Computed values

formula & space group & method & calculated energy gap [eV] \\
\hline
NaNH$_{2}$ & Pmmn, orthorhombic & HSE & 3.29 \\
Pt$_{2}$KSe$_{3}$ & R-3m, rhombohedral & HSE & 1.57 \\
Sn$_{2}$GaRbO$_{6}$ & C2/m, monoclinic & DD-r²SCANH with spin-orbit coupling & 5.66 \\
Au$_{2}$NaKH$_{6}$ & Cmme, orthorhombic & r²SCAN & 1.35 \\